Bi₂ZnRa₂ [C2/c, No. 15], neutral native zinc interstitial, 30 atoms/cell
functional: DFT (r2SCAN)
theoretical widest gap in the density of states around EF: 0.259 eV
theoretical HOMO-LUMO energy gap ΔEHL: 0.259 eV

MoW₃S₃Te₅ [P1, No. 1]
functional: hybrid DFT (HSE06)
theoretical widest gap in the density of states around EF: 0.897 eV
theoretical HOMO-LUMO energy gap ΔEHL: 0.897 eV